Calculated properties

wurtzite GaN, pair made of Ga-site Al and a Ga monovacancy (AlGa–VGa), charge -1, spin 1, about C1 symmetry, nucleus: Ga with 4 N at 1.92 to 1.96 Å, 1.92 Å from the atom with the most spin, the 3rd highest in isotropic coupling's size of 3 such | r2SCAN on HSE06 geometries | ⁶⁹Ga quadrupole coupling constant: 10.6 MHz | local spin population from Voronoi analysis: -0.006 electrons
β-Ga2O3 (C2/m, no. 12), O-site As (AsO), charge +2, spin 1/2, on the O site with 3 Ga at a mean 1.91 Å, about C1 symmetry, nucleus: Ga with 4 O at 1.82 to 1.89 Å, 3.06 Å from the atom with the most spin | DD-PBE0 on HSE06 geometries (remark: this charge is never the stable one) | ⁶⁹Ga quadrupole coupling constant: 15.1 MHz | local spin population from Voronoi analysis: 0.004 electrons
alpha-quartz SiO2 (P3221, no. 154), pair made of Si-site B and Si-site Ga (BSi–GaSi), charge -1, spin 1/2, about C1 symmetry, nucleus: Ga with 4 O at 1.78 to 1.91 Å, part of the defect, 1.91 Å from the atom with the most spin | PBEsol on HSE06 geometries | ⁶⁹Ga quadrupole coupling constant: 24.8 MHz | local spin population from Voronoi analysis: -0.003 electrons
indium gallium zinc oxide (InGaZnO4) (P2/m, no. 10), O self-interstitial (O_{i}), Ga and Zn ordered in rows, charge -1, spin 1/2, about Cs symmetry, nucleus: Ga with 5 O at 1.82 to 2.09 Å, 3.35 Å from the atom with the most spin | hybrid DFT (HSE06) (remark: this charge is never the stable one; the state is in doubt) | ⁶⁹Ga quadrupole coupling constant: 16.6 MHz | EFG asymmetry parameter η: 0.50 | local spin population from Voronoi analysis: -0.003 electrons | s-projected spin magnetization within the atom's PAW sphere: -0.003 electrons | site-projected net spin of p character (PAW sphere): -0.003 electrons | integrated d spin density inside the atomic PAW sphere: 0.003 electrons